orthorhombic (Pca2_1) Hf0.5Zr0.5O2(001) ferroelectric capacitor with Ti-terminated TiN(111) electrodes at zero bias, 8 cation planes thick, ordered alloy, rock-salt TiN strained to fit the film, single domain, polarization counted from cubic fluorite, with Si in place of all the outermost cations at its top interface, polarized toward the top interface / LDA on r2SCAN+rVV10 geometries (remark: not checked against measurements; an interface reacted) / out-of-plane E-field in the film (negative if depolarizing) -2.2 MV/cm
short-circuited W(110)/HfO2(001)/W(110) capacitor with a polar Pca2_1 film, 8 cation layers thick, bcc W strained to match the film, single domain with abrupt interfaces, polarization relative to cubic fluorite / TASK on r2SCAN+rVV10 geometries (remark: not checked against measurements) / out-of-plane E-field in the film (negative if depolarizing) 2.9 MV/cm
short-circuited TiN(111)/Al0.67Sc0.33N(0001)/TiN(111) capacitor with a wurtzite film and Ti-terminated electrodes, 8 cation planes thick, ordered alloy with zigzag chains of the rarer cation, rock-salt TiN strained to fit the film, abrupt single-domain model, with 1 N removed and 1 O added for each outermost cation at its top interface, polarized toward the top interface / TASK on r2SCAN+rVV10 geometries (remark: not checked against measurements; the electrode is strained by up to 5.6%; a band edge is near the Fermi level in r2SCAN+rVV10, so carriers may spill into the film) / out-of-plane E-field in the film (negative if depolarizing) -2.6 MV/cm
short-circuited metal-ferroelectric-metal capacitor with (001)-oriented Pca21 Hf0.5Zr0.5O2 and RuAl(110) electrodes, film 8 cation planes thick, ordered alloy, RuAl (CsCl type) coherently strained to the film, abrupt single-domain model, polarization relative to cubic fluorite, top interface with 1/2 H added per outermost cation, polarized toward the top interface / RPBE on r2SCAN+rVV10 geometries (remark: not checked against measurements) / out-of-plane E-field in the film (negative if depolarizing) 1.6 MV/cm
short-circuited VN(111)/GaN(0001)/VN(111) capacitor with a wurtzite film and V-terminated electrodes, 8 cation layers thick, rock-salt VN strained to match the film, single domain / r2SCAN+rVV10 (remark: not checked against measurements; an interface reacted; carriers spilled into the film in r2SCAN+rVV10, so barriers and fields reflect a pinned band edge, not the interface) / out-of-plane E-field in the film (negative if depolarizing) 12.2 MV/cm
short-circuited TiN(111)/AlN(0001)/TiN(111) capacitor with a wurtzite film and Ti-terminated electrodes, 8 cation planes thick, rock-salt TiN strained to fit the film, abrupt single-domain model, with 1/3 N removed for each outermost cation at its top interface, polarized toward the top interface / r2SCAN+rVV10 (remark: not checked against measurements; sensitive to spin) / out-of-plane E-field in the film (negative if depolarizing) -1.2 MV/cm
orthorhombic (Pca2_1) Hf0.5Zr0.5O2(001) ferroelectric capacitor with Mo-terminated MoN(0001) electrodes at zero bias, monodomain ordered-alloy ferroelectric 8 cation layers thick, NiAs-type MoN constrained to its in-plane lattice, abrupt interfaces, polarization with respect to Fm-3m fluorite / RPBE on r2SCAN+rVV10 geometries (remark: not checked against measurements; the electrode is strained by up to 8.1%) / out-of-plane E-field in the film (negative if depolarizing) 5.3 MV/cm
short-circuited Hf(0001)/HfO2(001)/Hf(0001) capacitor with a polar Pca2_1 film, thickness 8 cation layers, hcp-Hf strained to the film's in-plane lattice, single domain, abrupt interfaces, cubic fluorite as the polarization reference / LDA on r2SCAN+rVV10 geometries (remark: not checked against measurements; the electrode is strained by up to 5.6%) / out-of-plane E-field in the film (negative if depolarizing) 3.5 MV/cm
a shorted capacitor of polar (Pca21) HfO2 (001) between Ti-ended TiN(111) electrodes, 8 cation planes thick, rock-salt TiN strained to fit the film, abrupt single-domain model, polarization counted from cubic fluorite, with 1 O added for each outermost cation at its top interface, polarized away from the top interface / TASK on r2SCAN+rVV10 geometries (remark: not checked against measurements) / out-of-plane E-field in the film (negative if depolarizing) -1.7 MV/cm
wurtzite AlN(0001) capacitor with short-circuited Pt(111) electrodes, 8 cation planes thick, fcc Pt strained to fit the film, abrupt single-domain model, with 1/3 H added for each outermost cation at its top interface, polarized toward the top interface / PBEsol on r2SCAN+rVV10 geometries (remark: not checked against measurements; an electrode reconstructed) / out-of-plane E-field in the film (negative if depolarizing) -0.7 MV/cm
short-circuited Mo(110)/HfO2(001)/Mo(110) capacitor with a polar Pca2_1 film, 10 cation layers thick, bcc Mo strained to match the film, single domain with abrupt interfaces, polarization relative to cubic fluorite / r2SCAN+rVV10 (remark: not checked against measurements) / out-of-plane E-field in the film (negative if depolarizing) 2.0 MV/cm
wurtzite Al0.67Sc0.33N(0001) capacitor with short-circuited Mo(110) electrodes, 8 cation planes thick, ordered alloy with zigzag chains of the rarer cation, bcc Mo strained to fit the film, abrupt single-domain model, with 1/3 N removed and 1/3 O added for each outermost cation at its top interface, polarized toward the top interface / RPBE on r2SCAN+rVV10 geometries (remark: not checked against measurements) / out-of-plane E-field in the film (negative if depolarizing) -0.7 MV/cm
short-circuited Ir(111)/Hf0.5Zr0.5O2(001)/Ir(111) capacitor with a polar Pca2_1 film, 8-cation-layer film, cation-ordered, fcc Ir electrodes strained to the film's lattice, monodomain, sharp interfaces, polarization referenced to the cubic fluorite phase / LDA on r2SCAN+rVV10 geometries (remark: not checked against measurements; the electrode is strained by up to 6.7%) / out-of-plane E-field in the film (negative if depolarizing) 2.4 MV/cm
orthorhombic (Pca2_1) Hf0.5Zr0.5O2(001) ferroelectric capacitor with Ta-terminated TaN(111) electrodes at zero bias, t = 8 cation layers, ordered alloy, B1 TaN strain-matched to the film, abrupt monodomain model, P = 0 for cubic fluorite, 1/2 excess F per outermost cation at the top interface, P pointing from bottom to top / PBEsol on r2SCAN+rVV10 geometries (remark: not checked against measurements; an electrode reconstructed) / out-of-plane E-field in the film (negative if depolarizing) -0.6 MV/cm
wurtzite Al0.67Sc0.33N(0001) capacitor with short-circuited Pt(111) electrodes, 8 cation planes, zigzag-chain alloy, strained fcc platinum electrodes, atomically sharp interfaces, single domain, Al interlayer substituting the first metal plane of the top electrode, polarization pointing toward the top electrode / LDA on r2SCAN+rVV10 geometries (remark: not checked against measurements; an electrode reconstructed) / out-of-plane E-field in the film (negative if depolarizing) -2.3 MV/cm
orthorhombic (Pca2_1) ZrO2(001) ferroelectric capacitor with Ti-terminated TiN(111) electrodes at zero bias, 8 cation planes thick, rock-salt TiN strained to fit the film, abrupt single-domain model, polarization counted from cubic fluorite, with 1 O removed for each outermost cation at its top interface, polarized toward the top interface / PBEsol on r2SCAN+rVV10 geometries (remark: not checked against measurements; a band edge is near the Fermi level in r2SCAN+rVV10, so carriers may spill into the film; the film became distorted at an interface) / out-of-plane E-field in the film (negative if depolarizing) -3.2 MV/cm
wurtzite Ga0.67Sc0.33N(0001) capacitor with short-circuited Ir(111) electrodes, sharp-interface monodomain model, 8 cation planes, ordered supercell with zigzag minority-cation chains, Ir (fcc, Fm-3m) strained to the film's in-plane cell / r2SCAN+rVV10 (remark: not checked against measurements) / out-of-plane E-field in the film (negative if depolarizing) 2.7 MV/cm
(0001)-oriented wurtzite-type Ga0.67Sc0.33N between W-terminated WN(0001) electrodes at zero bias, t = 8 cation planes, ordered alloy with the scarcer cation in zigzag chains, WN (NiAs structure) with in-plane lattice set to the film's, uniformly polarized / LDA on r2SCAN+rVV10 geometries (remark: not checked against measurements; an interface reacted) / out-of-plane E-field in the film (negative if depolarizing) -0.1 MV/cm
polar tetragonal (P4mm) KNbO3(001) slab between the (001) faces of two short-circuited iron electrodes, KO-terminated film of 17 cation planes, bcc Fe electrodes coherently strained to the film, sharp interfaces, monodomain / RPBE on r2SCAN+rVV10 geometries (remark: not checked against measurements; sensitive to the k-mesh; carriers spilled into the film in r2SCAN+rVV10, so barriers and fields reflect a pinned band edge, not the interface) / out-of-plane E-field in the film (negative if depolarizing) -2.4 MV/cm
short-circuited Mo(110)/Hf0.5Zr0.5O2(001)/Mo(110) capacitor with a polar Pca2_1 film, abrupt single-domain model, ordered alloy of 8 cation layers, bcc Mo coherently strained to the film, cubic fluorite as the polarization reference, full La substitution of the terminal cations and 1/2 O vacancies per terminal cation at the top interface, polarized upward / PBEsol on r2SCAN+rVV10 geometries (remark: not checked against measurements) / out-of-plane E-field in the film (negative if depolarizing) -0.1 MV/cm